DFT results

We ran DFT (r2SCAN) on an O atom (neighbours Zn at 1.91 Å (which has 4 O), Zn at 1.93 Å (4 O), Zn at 1.93 Å (4 O), Zn at 2.46 Å (5 O); 3.02 Å from the defect) at interstitial H (charge -1; as H on metal; nearest metals Zn at 1.6 Å, Zn at 1.7 Å, Zn at 2.8 Å, Zn at 3.1 Å and Zn at 3.2 Å) in amorphous ternary oxide containing indium and zinc in a mole ratio of 1 to 3 (remark: such values missed their lab check; a learned potential made the glass; usually not the lowest form at this charge; includes a lasting rearrangement of the glass) and found that its C_Q(¹⁷O) is 1.98 MHz and its electric field gradient asymmetry parameter is 0.82. When initially bare rutile GeO2(110), after replacing 3.7 O per nm² by 2 Br each (1.07 nm² cell) is calculated with r2SCAN+rVV10 (remark: a rebuilt layer, which a real surface needn't reach; sensitive to the slab's thickness; this coverage is unstable against its neighbours, or a lower structure was missed), the initial mean Bader charge on lifted surface Ge with 3 bonds to added Br is 2.56 e and the final mean Bader charge on lifted surface Ge with 3 bonds to added Br is 1.83 e. We ran r2SCAN on HSE06 geometries on the F–F complex (F_O–Fᵢ) in baddeleyite (zirconium(IV) oxide) (charge -1, spin 1/2, on the O site with 3 Zr at a mean 2.09 Å, about C1 symmetry, nucleus: Zr with 7 O at 2.05 to 2.21 Å, 4.08 Å from the atom with the most spin) and found that its spin-up minus spin-down electron count in the atom's Voronoi cell is 0.012 electrons. When the aqueous reaction with reactants SiF(OH)₂(CH₃) and S(O)₂(OH)(OOH) and products SiF(OH)₂(OCH₃) and H₂SO₄ (undissociated molecules at 1 mol/L in pure water, no explicit solvent) is calculated with ωB97M-V/SMD//B3LYP-D4 (remark: checked against only a few measurements), the ΔG_rxn at 25 °C is -342.8 kJ/mol and the E_el(products) − E_el(reactants) is -350.6 kJ/mol.